* clean (110) surface of tungsten, reaction AlEt3 → AlEt2* + Et* (AlEt3 = triethylaluminium) at a full inhibitor layer of aniline (bound by aniline → C6H6N* + ½ H2; 2.0 per nm²), lateral cell area 1.48 nm², under 10 Pa of gas: transition-state theory on optB88-vdW//r²SCAN+rVV10 (remark: not checked against measurements; with estimated vibrations) Arrhenius activation energy of the reaction from the adsorbed state (250 °C) 0.63 eV, log10 of the rate constant of the reaction from the adsorbed state in s⁻¹ (250 °C) 7.0, log10 of the reverse rate constant in s⁻¹ (250 °C) 4.6, log10 of the reaction probability per collision (250 °C) 0.0
* benzene adsorbed on dried amorphous SiO2, with strained, exposed Si and 1.4 free OH per nm², adsorbed as the whole molecule, 0.69 per square nanometre: r²SCAN+rVV10 (remark: one small patch, and a learned potential made the glass; the surface is metastable, as it has a lower form) net Bader charge on the adsorbate 0.05 e, vacuum level shift on adsorption -0.19 eV
* NH adsorbed on bare α-Al2O3(0001), coverage 0.73 per nm², intact: ωB97M-V//r²SCAN+rVV10 (remark: not checked against measurements) adsorption energy (negative if bound) -1.68 eV
* an isolated pair of neutral Se and Kr atoms, lowest electronic state found, classical scattering by the repulsive part of the potential, by centre-of-mass energy: scalar-relativistic r²SCAN (remark: not checked against measurements) momentum-transfer cross section (at 100 eV) 4.53 Å², momentum-transfer cross section (at 300 eV) 2.74 Å², momentum-transfer cross section (at 1000 eV) 1.45 Å², momentum-transfer cross section (at 3000 eV) 0.763 Å²
* gas-phase reaction Rh(OAc)3 → Rh(OAc)2 + OAc: r²SCAN-D4//PBE0-D3(BJ) (remark: not checked against measurements; the program warned about an electronic state) bond dissociation enthalpy at 298 K 301.3 kJ/mol
* T-phase HfSe2 homobilayer with parallel AA stacking, bottom-up stacking notation, uppercase anions: r²SCAN+rVV10 (remark: not checked against measurements) computed band gap 0.86 eV
* a-InGaZnO4 surface, no adsorbates, etch step *In + *OH + HCl(g) → *In-Cl + H2O(g) (HCl turning OH into H2O, with its Cl going to In; once the site has reacted with 1 HCl), 1.16 nm² surface cell: rev-vdW-DF2//r²SCAN+rVV10 (remark: not checked against measurements; one patch of a glass that a learned potential made; other bonds change too; the reference surface relaxed to a lower form) reverse barrier (from the adsorbed products) 1.10 eV, overall barrier (largest rise from any state to a later one, desorption included) 1.14 eV
* the gas-phase ion-pair formation e⁻ + Al(O)Me → AlMe⁺ + O⁻ + e⁻: CCSD(T)//ωB97X-D3(BJ) (remark: not checked against measurements) thermochemical threshold energy at 0 K 11.66 eV
* the gas-phase reaction W(NtBu)2(NMe2)2 → W(NtBu)2H(NMe2) + MeN=CH2: r²SCAN-D4//PBE0-D3(BJ) (remark: not checked against measurements) activation enthalpy at 298 K (one step) 201.0 kJ/mol
* one Al adatom on a free-standing one-layer h-BN sheet with a single B vacancy whose 3 rim atoms are O in place of the host atoms: HSE06+rVV10 on r²SCAN+rVV10 geometries (remark: the same calculation in r2SCAN+rVV10 missed its lab check) binding energy (at its deepest site, against the free atom, positive if bound) 0.44 eV, energy relative to the free atom (at the transition state for passing through) 1.02 eV, energy relative to an adatom on the pristine sheet (at its deepest site) -0.12 eV, energy relative to an adatom on the pristine sheet (at the transition state for passing through) 1.34 eV
* CoSi2 (Fm-3m), interstitial Ta: GGA-PBEsol (remark: not checked against measurements) formation energy relative to that of Ta's most stable site (extreme Co-rich limit, where a native defect costs no energy) 0.00 eV, formation energy relative to that of Ta's most stable site (extreme Si-rich limit, where a native defect costs no energy) 0.00 eV, formation energy relative to that of Ta's most stable site (chemical potentials midway between their two extremes) 0.00 eV
* monoclinic (P21/c) ZrO2 with Si on 6.25% of the cation sites, clamped to the polar phase's (111) plane at -2% biaxial strain, in its own lowest orientation, one quasi-random Zr30Si2O64 cell: r²SCAN (remark: not checked against measurements; the polar phase is strongly distorted; the monoclinic phase is strongly distorted) energy relative to the polar Pca21 film -20.7 meV per formula unit
* dissociation of adsorbed CHCHCHCHCH into adsorbed CHCHCHCHC and H on Ru(0001): optB88-vdW//rev-vdW-DF2 (remark: the same calculation in rev-vdW-DF2 missed its lab check) activation barrier from the adsorbed reactant 0.16 eV
* gas-phase dissociative electron attachment e⁻ + Nb(NtBu)H → NbH + NtBu⁻: CCSD(T)//ωB97X-D3(BJ) (remark: not checked against measurements; some of this molecule's thresholds have a large triples correction) thermochemical threshold energy at 0 K 5.37 eV
* wurtzite beryllium monoxide (P63mc, hexagonal), P_O, electrically neutral, paramagnetic with 1 unpaired e⁻: HSE (remark: its small supercell probably lowers the symmetry; from a small supercell, whose images affect the defect strongly) distance from P to Be (the nearest Be) 1.91 Å, stretching force constant between P and Be (the nearest Be) 14.9 eV/Å², distance from P to Be (the 2nd nearest Be) 1.94 Å, stretching force constant between P and Be (the 2nd nearest Be) 13.1 eV/Å², distance from P to Be (the 3rd nearest Be) 1.95 Å, stretching force constant between P and Be (the 3rd nearest Be) 9.3 eV/Å²
* layered hexagonal GaN alloyed with Sc (25% of the cation sublattice), flat layers imposed, in-plane cell vectors of the wurtzite phase's (0001) plane scaled by -2% biaxial strain, one special quasi-random Ga36Sc12N48 cell: GGA-PBEsol (remark: not checked against measurements) energy relative to the wurtzite film 482.2 meV per formula unit
* product complex of the gas-phase reaction CoCp(CO)2 + SiCl(OSiH3)3 → CoCl(CO)2 + Si(OSiH3)3(cyclo[CHCHCHCHCH]), singlet; second reactant: a molecular model of a chloride; surface modeled: silica: PW6B95-D3(BJ)//ωB97X-D3(BJ) (remark: not checked against measurements) enthalpy at 298 K relative to the separated reactants 106.2 kJ/mol
* a-Si3N4 with 4.3 NH2/nm² and 4.3 NH/nm², reaction Mo(CO)6 → MoC6O6(NH2)* (in which the surface's Si-N bond parts, with what it took from the surface in brackets) at a full inhibitor layer of butanoic acid (bound by nPrCOOH + NH2* → C4H7O2* + NH3; 4.3 per nm²), 1.16 nm² supercell: ωB97M-V//r²SCAN+rVV10 (remark: not checked against measurements; an unconfirmed saddle; its edge-sharing tetrahedra may be unusually reactive; one patch of a glass that a learned potential made; the slab has a lower form) transition-state energy (relative to the separated reactants) 1.96 eV, activation barrier (from the adsorbed state) 2.54 eV, shift of the transition-state energy by the inhibitor (inhibited less uninhibited surface, each at its best site) 0.79 eV
* amorphous In-Zn oxide (In:Zn = 1:3), O atom (bonded to 4 Zn; 2.66 Å from the defect) at interstitial H (charge -1; as H on metal; nearest metals Zn at 1.7 Å, In at 1.9 Å, Zn at 2.6 Å, Zn at 2.8 Å and Zn at 3.2 Å): HSE06 on r²SCAN geometries (remark: such values missed their lab check; a learned potential made the glass; usually not the lowest form at this charge) quadrupole coupling C_Q of ¹⁷O 3.38 MHz
* reaction Al(acac)(CH3)* → Al(CH3)* + acac* on Ni(111), acac: acetylacetonate: rev-vdW-DF2 Al-O distance in the transition state (breaking bond) 2.68 Å, magnitude of the transition state's imaginary frequency (rigid slab) 76 cm-1, net Bader charge on the adsorbate in the transition state 0.13 e, zero-point correction to the forward barrier -0.04 eV
* monoclinic hafnium(IV) oxide, Mo_i, M_tot = 1 μ_B at q = +1, M_tot = 0 μ_B at q = 0: r²SCAN (remark: the spin is unsure; such energies were too low in their lab check) vertical emission energy if radiative (electron capture at charge +1) 0.25 eV, vertical photoionization energy (electron release from charge 0) 1.80 eV
* wurtzite aluminium nitride (P63mc, hexagonal), Sn_Al, defects of charge -1, no scattering by free electrons or holes, mean over crystal directions: HSE06 (partly with r²SCAN force constants) + T-matrix and Boltzmann transport (remark: the same calculation in r2SCAN missed its lab check on dopants that give free carriers; the defect's scattering is probably a little low) threshold defect concentration (lowering the lattice thermal conductivity at 300 K by 10%) 1.6e+18 cm⁻³, threshold defect concentration (lowering the lattice thermal conductivity at 300 K by 50%) 2.8e+19 cm⁻³
* gas-phase dissociative electron attachment e⁻ + AsH(NMe2) → As(NMe2)⁻ + H: ωB97M-V//ωB97X-D3(BJ) (remark: not checked against measurements) thermochemical threshold energy at 0 K 2.08 eV
* W-site Si at the symmetric tilt grain boundary with (103) boundary plane and [010] tilt axis in C11b WSi2, boundary-plane supercell of 1.00 nm² containing one antisite atom: RPBE (remark: not checked against measurements) segregation energy from a substitutional site in bulk WSi2 (negative if bound) (most stable site) -1.49 eV